{"compound": "F-covered Si(110) with one adatom bound to each topmost Si", "system": "etch step (*Si)(*SiF)2SiF + HCl(g) → (*Si)(*SiF)SiClF + *SiHF (HCl breaking the Si-Si chain bond), supercell cross-section 1.25 nm²", "method": "transition-state theory on rev-vdW-DF2//r²SCAN+rVV10", "remark": "r2SCAN+rVV10 missed its lab check on barriers", "log₁₀ of the barrier-crossing rate (s⁻¹ per free site) from the gas phase at 25 °C and 1 Torr": -23.4, "log₁₀ of the barrier-crossing rate (s⁻¹ per free site) from the gas phase at 250 °C and 1 Torr": -12.1, "log₁₀ of the barrier-crossing rate (s⁻¹ per free site) from the gas phase at 600 °C and 1 Torr": -6.0, "log10 of the elementary-step rate constant in s⁻¹ from the adsorbed state at T = 25 °C": -16.9, "log10 of the elementary-step rate constant in s⁻¹ from the adsorbed state at T = 250 °C": -4.7}
{"compound": "H-covered Ge(111) with one adatom bound to each topmost Ge", "system": "etch step (*Ge)SiBr3 + HF(g) → *GeH + SiBr3F(g) (HF breaking the last Si-Ge back bond), supercell cross-section 1.25 nm²", "method": "transition-state theory on HSE06-D3(BJ)//r²SCAN+rVV10", "remark": "r2SCAN+rVV10 missed its lab check on barriers", "log₁₀ of the barrier-crossing rate (s⁻¹ per free site) from the gas phase at 25 °C and 1 Torr": -27.3, "log₁₀ of the barrier-crossing rate (s⁻¹ per free site) from the gas phase at 250 °C and 1 Torr": -14.5, "log₁₀ of the barrier-crossing rate (s⁻¹ per free site) from the gas phase at 600 °C and 1 Torr": -7.5, "log10 of the elementary-step rate constant in s⁻¹ from the adsorbed state at T = 25 °C": -21.4, "log10 of the elementary-step rate constant in s⁻¹ from the adsorbed state at T = 250 °C": -7.4}
{"compound": "α-cristobalite SiO2(101) with 4.9 single Si-OH groups per nm²", "system": "reaction O-Sb(NMe2)2* + H2S → O-Sb(NMe2)(SH)* + HNMe2 (co-reactant's ligand exchange; following O-H* + Sb(NMe2)3 → O-Sb(NMe2)2* + HNMe2; the grafted Sb is bonded to one O of the surface), periodic surface cell, 1.63 nm²", "method": "transition-state theory on RPBE//r²SCAN+rVV10", "remark": "r2SCAN+rVV10 missed its lab check on barriers", "log10 r (r in s⁻¹ per free site), from the gas phase at 1 Torr and 100 °C": -2.7, "log10 r (r in s⁻¹ per free site), from the gas phase at 1 Torr and 200 °C": -1.8, "log10 r (r in s⁻¹ per free site), from the gas phase at 1 Torr and 300 °C": -1.1, "log10 r (r in s⁻¹ per free site), from the gas phase at 1 Torr and 400 °C": -0.7}
{"compound": "β-Si3N4(10-10) with 4.5 NH2 and 4.5 NH per nm²", "system": "etch step (*N)2SiF2 + HF(g) → (*N)SiF3 + *NH (HF breaking the Si-N back bond; once the site has reacted with 1 HF), 1.32 nm² cell", "method": "transition-state theory on r²SCAN+rVV10", "remark": "this method missed its lab check on barriers", "log₁₀ of the barrier-crossing rate (s⁻¹ per free site) from the gas phase at 250 °C and 1 Torr": -6.6, "log₁₀ of the barrier-crossing rate (s⁻¹ per free site) from the gas phase at 600 °C and 1 Torr": -3.0, "log10 of the elementary-step rate constant in s⁻¹ from the adsorbed state at T = 25 °C": -18.7, "log10 of the elementary-step rate constant in s⁻¹ from the adsorbed state at T = 250 °C": -5.5, "log10 of the elementary-step rate constant in s⁻¹ from the adsorbed state at T = 600 °C": 1.6}
{"compound": "H-terminated Si0.5Ge0.5(100)-(2×1) with one H per dimer atom", "system": "etch step (*Ge)2(*SiH)Ge• + IF5(g) → (*Ge)2(*SiH)GeF + IF4(g) (the dangling bond taking F from IF5), supercell cross-section 1.22 nm²", "method": "transition-state theory on RPBE//r²SCAN+rVV10", "remark": "r2SCAN+rVV10 missed its lab check on barriers; a barrierless path may exist; one random arrangement of the alloy; semilocal DFT tends to lower or remove radicals' barriers", "log₁₀ of the barrier-crossing rate (s⁻¹ per free site) from the gas phase at 25 °C and 1 Torr": 0.5, "log₁₀ of the barrier-crossing rate (s⁻¹ per free site) from the gas phase at 250 °C and 1 Torr": 1.3, "log₁₀ of the barrier-crossing rate (s⁻¹ per free site) from the gas phase at 600 °C and 1 Torr": 2.0}
{"compound": "HfO2(-111) (monoclinic, chlorinated surface, 9.2 Cl/nm²)", "system": "ligand transfer Cl* + HBr → Br* + HCl, which hands Br to a top Hf atom (originally bonded to 4 O and 3 Cl), 1.31 nm^2 surface supercell", "method": "transition-state theory on r²SCAN+rVV10", "remark": "this method missed its lab check on barriers; a lower path may exist; includes the strain of a crowded layer", "log10 r (r in s⁻¹ per free site) from the gas phase at 1 Torr, 150 °C": -13.4, "log10 r (r in s⁻¹ per free site) from the gas phase at 1 Torr, 250 °C": -10.4, "log10 r (r in s⁻¹ per free site) from the gas phase at 1 Torr, 350 °C": -8.4, "log10 k_ads→TS (s⁻¹) at 150 °C, adsorbed state as reactant": -6.2, "log10 k_ads→TS (s⁻¹) at 250 °C, adsorbed state as reactant": -2.9, "log10 k_ads→TS (s⁻¹) at 350 °C, adsorbed state as reactant": -0.6}